Calculated properties

| Compound | Symmetry | Case | Method | Remark | Result |
|---|---|---|---|---|---|
| θ-Al2O3 | C2/m | Si on Al's site, on the Al site with 4 O neighbours at a mean 1.77 Å, net spin 0 μB at charge +1 and 1 μB at charge 0 | r2SCAN | one charge is never the lowest (negative U); this method missed its lab check | transition level above valence band (+1/0) 5.35 eV; transition level below conduction band (+1/0) 0.22 eV |
| aluminum nitride | - | Zr-for-Al substitution next to a Ti-for-Al substitution, ground-state configuration in each charge state | HSE06 | the spin is unsure; not checked against measurements | transition level above valence band (0/-1) 4.70 eV; pressure coefficient of the transition level's height above the valence band (0/-1) 8 meV/GPa; pressure coefficient of the transition level's depth below the conduction band (0/-1) 36 meV/GPa |
| bixbyite indium(III) oxide | - | vacant In site next to a Ga-for-In substitution, 6-fold O-coordinated In site (mean distance 2.19 Å) and 6-fold O-coordinated In site (mean distance 2.19 Å), total magnetic moment 1 μB for q = 0 and 0 μB for q = -1 | HISS | this method missed its lab check | transition level above valence band (0/-1) 2.69 eV; transition level below conduction band (0/-1) 0.85 eV |
| 4H-silicon carbide | - | interstitial O atom next to a Si-on-C antisite defect, cubic-like C lattice site (k), N↑ − N↓ = 0 at charge +2 and 1 at charge +1 (moments in μB), local-minimum but not lowest-energy structure at charge +2 | HSE06 | one charge is never the lowest (negative U) | transition level above valence band (+2/+1) 1.48 eV; transition level below conduction band (+2/+1) 1.66 eV |
| monoclinic IGZO | #10 | vacant Ga site next to a Sn-for-Ga substitution, cation-ordered structure, total magnetic moment 1 μB for q = +1 and 2 μB for q = 0, metastable configuration at q = +1 | DD-r2SCAN | may be a broken-symmetry spin state; one charge is never the lowest (negative U); the spin is unsure | transition level above valence band (+1/0) 1.33 eV; transition level below conduction band (+1/0) 2.75 eV |
| cubic Ga7AlAs8 | #216 | interstitial Ru atom, ordered phase of the alloy | DD-RSH-CAM | a lower state may be missing; spin-orbit coupling matters here, and is left out; less sure for a partly filled d or f shell; a charge may not be stable; this method missed its lab check | transition level above valence band (+2/+1) 0.18 eV; transition level below conduction band (+2/+1) 1.53 eV |
| ferroelectric LiNbO3 | R3c | Re on Li's site | HSE06 | spin-orbit coupling matters here, and is left out; less sure for a partly filled d or f shell; an unsure finite-size correction; the host's gap is unsure | transition level above valence band (+6/+5) 1.99 eV; transition level below conduction band (+6/+5) 3.14 eV |
| ferroelectric orthorhombic hafnia | - | O self-interstitial, spin magnetic moments of 1 and 0 μB in charge states -1 and -2, respectively | r2SCAN | one charge is never the lowest (negative U); this method missed its lab check | transition level above valence band (-1/-2) 1.17 eV; transition level below conduction band (-1/-2) 3.77 eV |
| HZO | #2 | Y-for-Zr substitution, ordered phase of the alloy | DD-RSH-CAM | this method missed its lab check | transition level above valence band (+1/-1) 1.58 eV; transition level below conduction band (+1/-1) 4.95 eV |
| monoclinic ScAl7N8 | #8 | interstitial P atom, ordered phase of the alloy | DD-RSH-CAM | a lower state may be missing; this method missed its lab check | transition level above valence band (+3/0) 2.89 eV; transition level below conduction band (+3/0) 3.11 eV |
| tetragonal BTO | - | Mn-for-Ba substitution | DD-RSH-CAM | the perfect host is probably unstable at 0 K; not converged with the cell's size; less sure for a partly filled d or f shell; a charge may not be stable; the carriers may be the host's own; this method missed its lab check | transition level above valence band (+2/+1) 0.24 eV; transition level below conduction band (+2/+1) 4.07 eV |
| tetragonal MgZnSe2 | #115 | Nb-for-Zn substitution, ordered phase of the alloy | HSE06 | less sure for a partly filled d or f shell; a charge may not be stable; the host's gap may be too narrow | transition level above valence band (+3/+2) 0.12 eV; transition level below conduction band (+3/+2) 2.82 eV |
| amorphous AlN with one added Mo atom | - | lowest-energy site per supercell, averaged over supercells | r2SCAN | not checked against measurements; a learned potential made the glass | transition level above valence band (+2/+1) 0.92 eV; transition level above valence band (+1/0) 1.76 eV |
| amorphous Si2N2O with one added Ti atom | - | lowest-energy site per supercell, averaged over supercells | r2SCAN+rVV10 on r2SCAN geometries | not checked against measurements; a learned potential made the glass; the guest binds to a flaw of the glass in some cells; inside a band | transition level above valence band (+3/+2) -0.57 eV |
| rhombohedral perovskite LAO | - | B-for-O substitution | G0W0 from r2SCAN + r2SCAN relaxation energies | r2SCAN misplaces the host's 4f levels; an unsure finite-size correction; the host's gap may be too narrow; not converged with the cell's size; not checked against measurements | transition level above valence band (+5/+3) 3.14 eV |
| monoclinic zirconium dioxide | - | Nb-for-Zr substitution next to a Ca-for-Zr substitution, ground-state configuration in each charge state | DD-r2SCAN | the pair may not be bound; not checked against measurements | transition level above valence band (-2/-3) 5.26 eV; pressure coefficient of the transition level's height above the valence band (-2/-3) 37 meV/GPa; pressure coefficient of the transition level's depth below the conduction band (-2/-3) -35 meV/GPa |
| beta-Si3N4 | P63/m | C on N's site next to C on Si's site, in its lowest form at each charge | r2SCAN | its two charges lie on unlike sites or axes; not checked against measurements | transition level above valence band (0/-1) 1.58 eV; pressure coefficient of the transition level's height above the valence band (0/-1) 36 meV/GPa; pressure coefficient of the transition level's depth below the conduction band (0/-1) -22 meV/GPa |
| cubic MgZn3Se4 | #215 | Ti-for-Mg substitution, ordered phase of the alloy | r2SCAN with HSE06 band edges | less sure for a partly filled d or f shell; the host's gap may be too narrow; this method missed its lab check | transition level above valence band (+2/+1) 0.87 eV; transition level below conduction band (+2/+1) 1.77 eV; transition level above valence band (+1/0) 1.68 eV; transition level below conduction band (+1/0) 0.96 eV |
| orthorhombic silicon carbodiimide nitride | #41 | Bi-for-C substitution | DD-RSH-CAM | spin-orbit coupling matters here, and is left out; this method missed its lab check | transition level above valence band (0/-1) 3.38 eV; transition level below conduction band (0/-1) 4.08 eV |
| adatom of Zr on free-standing monolayer ZrNCl (β) | - | - | dielectric-dependent range-separated hybrid r2SCAN | a shallow level, mostly set by the cell's size; depends on the cell's size; the same atoms are lower as another defect; such values missed their lab check | transition level above valence band (+1/0) 3.11 eV; transition level below conduction band (+1/0) 0.77 eV; transition level relative to the vacuum level (+1/0) -4.86 eV |
| an extra Sn atom in amorphous TiO2 | - | mean over cells' lowest sites | PBEsol on r2SCAN geometries | not checked against measurements; a learned potential made the glass; a charge between them is left out, as it didn't stay on the guest | transition level above valence band (+4/+2) 1.93 eV |
| cubic Y2O3 | Ia-3 | N on O's site next to Si on Y's site, in its lowest form at each charge | r2SCAN | not checked against measurements | transition level above valence band (+1/0) 1.61 eV; pressure coefficient of the transition level's height above the valence band (+1/0) -11 meV/GPa; pressure coefficient of the transition level's depth below the conduction band (+1/0) 38 meV/GPa |
| GaAlSb2 | P-4m2 | Te on Sb's site, an ordered alloy | DD-RSH-CAM + a hydrogenic model with r2SCAN's band mass | spin-orbit coupling matters here, and is left out; this method missed its lab check | transition level above valence band (+1/0) 1.15 eV; transition level below conduction band (+1/0) 0.01 eV |
| vacancy of S in free-standing monolayer PdS2 (pentagonal) | - | - | HSE06 | a charge is only barely stable; such values missed their lab check | transition level above valence band (0/-1) 2.04 eV; transition level below conduction band (0/-1) 0.15 eV; transition level relative to the vacuum level (0/-1) -4.16 eV |
| tetragonal InAlP2 | #115 | As-for-Al substitution | DD-RSH-CAM | - | transition level above valence band (+2/+1) 0.82 eV; transition level below conduction band (+2/+1) 1.56 eV; transition level above valence band (+1/0) 1.16 eV; transition level below conduction band (+1/0) 1.21 eV; transition level above valence band (0/-1) 2.12 eV; transition level below conduction band (0/-1) 0.25 eV |
| Pt-for-P substitution in suspended monolayer black phosphorus | - | - | r2SCAN+rVV10 | the same atoms are lower as another defect; such values missed their lab check | transition level above valence band (+1/0) -0.21 eV; transition level below conduction band (+1/0) 1.24 eV; transition level relative to the vacuum level (+1/0) -5.40 eV; transition level above valence band (0/-1) 0.68 eV; transition level below conduction band (0/-1) 0.35 eV; transition level relative to the vacuum level (0/-1) -4.51 eV |
| alpha-quartz SiO2 | P3221 | interstitial B, net spin 0 μB at charge +1 and 1 μB at charge 0, in a metastable form at charge 0 | HISS | one charge is never the lowest (negative U); this method missed its lab check | transition level above valence band (+1/0) 7.50 eV; transition level below conduction band (+1/0) 1.47 eV |
| cubic Al4Sb3As | #215 | interstitial Cu atom, ordered phase of the alloy | r2SCAN+rVV10 with HSE06 band edges | a lower state may be missing; spin-orbit coupling matters here, and is left out; less sure for a partly filled d or f shell | transition level above valence band (+1/0) 1.30 eV; transition level below conduction band (+1/0) 0.13 eV |
| cubic GaAl3P4 | #215 | Ru-for-Al substitution, ordered phase of the alloy | r2SCAN with HSE06 band edges | less sure for a partly filled d or f shell | transition level above valence band (+1/0) 1.16 eV; transition level below conduction band (+1/0) 1.14 eV; transition level above valence band (0/-1) 1.83 eV; transition level below conduction band (0/-1) 0.47 eV |
| an extra La atom in densified amorphous SiO2 | - | mean over cells' lowest sites | PBEsol on r2SCAN geometries | not checked against measurements; the glass is a bond-switching model | transition level above valence band (+3/+1) 2.31 eV; transition level above valence band (+1/0) 4.74 eV |
| wurtzite beryllium oxide | #186 | interstitial Au atom | HSE06 | a lower state may be missing; spin-orbit coupling matters here, and is left out; the carriers may be the host's own; less sure for a partly filled d or f shell; the host's gap may be too narrow; this method missed its lab check | transition level above valence band (+3/+2) 0.86 eV; transition level below conduction band (+3/+2) 8.70 eV; transition level above valence band (+2/+1) 1.72 eV; transition level below conduction band (+2/+1) 7.85 eV |
| gallium antimonide | - | Sb-on-Ga antisite defect, spin magnetic moments of 1 and 0 μB in charge states +1 and 0, respectively | DD-r2SCAN | - | transition level above valence band (+1/0) 0.63 eV; transition level below conduction band (+1/0) 0.08 eV |